Simulation summary

1. a shorted capacitor of polar (Pca21) Hf0.5Zr0.5O2 (001) between Mo(110) electrodes, 8 cation planes thick, ordered alloy, bcc Mo strained to fit the film, abrupt single-domain model, polarization counted from cubic fluorite, with W in place of the metal of the electrode's first plane at its top interface, polarized away from the top interface: TASK on r2SCAN+rVV10 geometries (remark: not checked against measurements) through-thickness electric field in the film (positive along P, negative against it) 0.4 MV/cm
2. a shorted capacitor of wurtzite Zn0.67Mg0.33O (0001) between Re(0001) electrodes, 8 cation planes thick, ordered alloy with zigzag chains of the rarer cation, hcp Re strained to fit the film, single domain: RPBE on r2SCAN+rVV10 geometries (remark: not checked against measurements; an interface reacted; a band edge is near the Fermi level in r2SCAN+rVV10, so carriers may spill into the film) through-thickness electric field in the film (positive along P, negative against it) 4.7 MV/cm
3. wurtzite AlN(0001) film sandwiched between two Pt(111) electrodes under short-circuit boundary conditions, 8 cation planes thick, fcc Pt strained to fit the film, abrupt single-domain model, with 1/3 N removed and 1/3 O added for each outermost cation at its top interface, polarized away from the top interface: LDA on r2SCAN+rVV10 geometries (remark: not checked against measurements; an electrode reconstructed) through-thickness electric field in the film (positive along P, negative against it) 0.5 MV/cm
4. ferroelectric o-phase (Pca21) ZrO₂ (111) layer between two grounded Ru (0001) contacts, 6 cation planes thick, hcp Ru strained to fit the film, abrupt single-domain model, polarization counted from cubic fluorite, with 1/2 O removed and 1/2 F added for each outermost cation at its top interface, polarized toward the top interface: r2SCAN+rVV10 (remark: not checked against measurements) through-thickness electric field in the film (positive along P, negative against it) 1.0 MV/cm
5. a shorted capacitor of wurtzite Al0.75Sc0.25N (0001) between V(110) electrodes, 8 cation planes thick, ordered alloy with zigzag chains of the rarer cation, bcc V strained to fit the film, single domain: PBEsol on r2SCAN+rVV10 geometries (remark: not checked against measurements; the electrode is strained by up to 5.3%; an interface reacted) through-thickness electric field in the film (positive along P, negative against it) 2.9 MV/cm
6. shorted HfO₂-based FeCAP (Pca21 phase, (111) orientation) with V(111) electrodes, 6 cation monolayers, bcc vanadium epitaxially strained to the film, atomically sharp interfaces, single domain, P measured from cubic fluorite: r2SCAN+rVV10 (remark: not checked against measurements; an electrode reconstructed) through-thickness electric field in the film (positive along P, negative against it) 1.2 MV/cm
7. short-circuited TiN(111)/Hf₀.₅Zr₀.₅O₂(001)/TiN(111) capacitor with a polar Pca2_1 film and Ti-terminated electrodes, 8 cation planes thick, ordered alloy, rock-salt TiN strained to fit the film, abrupt single-domain model, polarization counted from cubic fluorite, with 1/2 O removed and 1/2 F added for each outermost cation at its top interface, polarized toward the top interface: PBEsol on r2SCAN+rVV10 geometries (remark: not checked against measurements) through-thickness electric field in the film (positive along P, negative against it) -0.5 MV/cm
8. a shorted capacitor of tetragonal (P4mm) PbZr0.5Ti0.5O3 (001) between TiC(001) electrodes, 16 cation planes thick, ending in (Zr,Ti)O2 below and PbO above, ordered alloy, rock-salt TiC strained to fit the film, abrupt single-domain model, polarized away from the top interface: TASK on r2SCAN+rVV10 geometries (remark: not checked against measurements; the electrode is strained by up to 7.7%; carriers spilled into the film in r2SCAN+rVV10, so barriers and fields reflect a pinned band edge, not the interface) through-thickness electric field in the film (positive along P, negative against it) -5.7 MV/cm
9. ferroelectric o-phase (Pca21) HfO₂ (111) layer between two grounded Ru (0001) contacts, 6 cation planes thick, hcp Ru strained to fit the film, abrupt single-domain model, polarization counted from cubic fluorite, with 1/2 O removed and 1/2 F added for each outermost cation at its top interface, polarized toward the top interface: r2SCAN+rVV10 (remark: not checked against measurements) through-thickness electric field in the film (positive along P, negative against it) 0.9 MV/cm
10. shorted Hf₀.₅Zr₀.₅O₂-based FeCAP (Pca21 phase, (111) orientation) with Pt(111) electrodes, 6 cation planes thick, ordered alloy, fcc Pt strained to fit the film, abrupt single-domain model, polarization counted from cubic fluorite, with 1/2 O added for each outermost cation at its top interface, polarized toward the top interface: LDA on r2SCAN+rVV10 geometries (remark: not checked against measurements; an electrode reconstructed; the film became distorted at an interface) through-thickness electric field in the film (positive along P, negative against it) 5.8 MV/cm
11. a shorted capacitor of wurtzite Al0.67Sc0.33N (0001) between Mo(110) electrodes, 8 cation planes thick, ordered alloy with zigzag chains of the rarer cation, bcc Mo strained to fit the film, single domain, with Mg in place of all the outermost cations at its top interface, polarized toward the top interface: LDA on r2SCAN+rVV10 geometries (remark: not checked against measurements; an interface reacted) through-thickness electric field in the film (positive along P, negative against it) 0.8 MV/cm
12. short-circuited TaC(111)/Hf₀.₅Zr₀.₅O₂(001)/TaC(111) capacitor with a polar Pca2_1 film and C-terminated electrodes, 8 cation planes thick, ordered alloy, rock-salt TaC strained to fit the film, single domain, polarization counted from cubic fluorite: RPBE on r2SCAN+rVV10 geometries (remark: not checked against measurements; an electrode reconstructed; an interface reacted) through-thickness electric field in the film (positive along P, negative against it) 3.2 MV/cm
13. ferroelectric t-PbTiO₃(001) (P4mm) between (001)-oriented gold plates with no voltage across them, thickness 16 cation planes, terminated by TiO₂ at the lower and PbO at the upper interface, face-centered cubic gold strained to match the film, abrupt junctions, single domain, P spontaneously reversed to point to the top electrode: RPBE on r2SCAN+rVV10 geometries (remark: not checked against measurements; the electrode is strained by up to 5.7%) through-thickness electric field in the film (positive along P, negative against it) -2.2 MV/cm
14. short-circuited TiB₂(0001)/Hf₀.₅Zr₀.₅O₂(001)/TiB₂(0001) capacitor with a polar Pca2_1 film and B-terminated electrodes, single-domain ordered-alloy film of 8 cation layers, abrupt interfaces, AlB₂-type TiB₂ coherently strained to the film, cubic fluorite as the polarization reference: LDA on r2SCAN+rVV10 geometries (remark: not checked against measurements) through-thickness electric field in the film (positive along P, negative against it) 5.4 MV/cm
15. a shorted capacitor of tetragonal (P4mm) BaTiO3 (001) between Pt(001) electrodes, 17 cation planes thick, ending in BaO, fcc Pt strained to fit the film, abrupt single-domain model, with Ca in place of all the outermost cations at its top interface, polarized away from the top interface, reached by spontaneous reversal from the opposite polarity: RPBE on r2SCAN+rVV10 geometries (remark: not checked against measurements) through-thickness electric field in the film (positive along P, negative against it) 0.6 MV/cm
16. short-circuited CoSi₂/o-Hf₀.₅Zr₀.₅O₂/CoSi₂ heterostructure (polar Pca2_1 phase, Si-terminated electrodes, all layers (001)-oriented), 8 cation planes thick, ordered alloy, fluorite-type CoSi2 strained to fit the film, abrupt single-domain model, polarization counted from cubic fluorite, with 1 O added for each outermost cation at its top interface, polarized away from the top interface: TASK on r2SCAN+rVV10 geometries (remark: not checked against measurements; the electrode is strained by up to 5.1%) through-thickness electric field in the film (positive along P, negative against it) 0.8 MV/cm
17. a shorted capacitor of polar (Pca21) Hf0.5Zr0.5O2 (001) between Rh(110) electrodes, 8 cation planes thick, ordered alloy, fcc Rh strained to fit the film, abrupt single-domain model, polarization counted from cubic fluorite: TASK on r2SCAN+rVV10 geometries (remark: not checked against measurements) through-thickness electric field in the film (positive along P, negative against it) 2.5 MV/cm
18. hexagonal wurtzite Ga₀.₆₇Sc₀.₃₃N(0001) slab between the Al-terminated (001) surfaces of two IrAl electrodes shorted together, thickness 8 cation layers, zigzag-chain ordering of the minority cation, IrAl in the CsCl structure strained to the film's in-plane lattice, single domain, abrupt interfaces: PBEsol on r2SCAN+rVV10 geometries (remark: not checked against measurements) through-thickness electric field in the film (positive along P, negative against it) 6.2 MV/cm
19. ferroelectric t-PbZr₀.₅Ti₀.₅O₃(001) (P4mm) between (001)-oriented rhodium plates with no voltage across them, thickness 17 cation planes, (Zr,Ti)O₂ terminal planes, ordered Zr/Ti alloy, electrode fcc Rh matched to the film lattice, ideal abrupt monodomain model: PBEsol on r2SCAN+rVV10 geometries (remark: not checked against measurements; the electrode is strained by up to 6.0%) through-thickness electric field in the film (positive along P, negative against it) -2.6 MV/cm
20. wurtzite Al₀.₆₇Sc₀.₃₃N(0001) film sandwiched between two Pt(111) electrodes under short-circuit boundary conditions, 8 cation planes, zigzag-chain alloy, strained fcc platinum electrodes, atomically sharp interfaces, single domain, 1 ML Sc substituting all outermost film cations at the top interface, polarization pointing away from the top electrode: r2SCAN+rVV10 (remark: not checked against measurements) through-thickness electric field in the film (positive along P, negative against it) -1.0 MV/cm
21. ferroelectric o-phase (Pca21) ZrO₂ (001) layer between two grounded W (110) contacts, 8 cation planes thick, bcc W strained to fit the film, abrupt single-domain model, polarization counted from cubic fluorite, with 1/2 H added for each outermost cation at its top interface, polarized toward the top interface: LDA on r2SCAN+rVV10 geometries (remark: not checked against measurements) through-thickness electric field in the film (positive along P, negative against it) 0.8 MV/cm
22. a shorted capacitor of polar (Pca21) Hf0.5Zr0.5O2 (001) between W(110) electrodes, 8 cation planes thick, ordered alloy, bcc W strained to fit the film, abrupt single-domain model, polarization counted from cubic fluorite, with 1/2 O removed and 1/2 F added for each outermost cation at its top interface, polarized toward the top interface: TASK on r2SCAN+rVV10 geometries (remark: not checked against measurements) through-thickness electric field in the film (positive along P, negative against it) 2.3 MV/cm
23. short-circuited metal-ferroelectric-metal stack of orthorhombic Pca2_1 ZrO₂(001) with VO₂-terminated SrVO₃(001) on both sides, film of 8 cation planes, cubic perovskite SrVO₃ strained to match the film, sharp interfaces with a single domain, polarization referenced to cubic fluorite: r2SCAN+rVV10 (remark: not checked against measurements; the electrode is strained by up to 6.3%; an electrode reconstructed; sensitive to spin) through-thickness electric field in the film (positive along P, negative against it) 7.8 MV/cm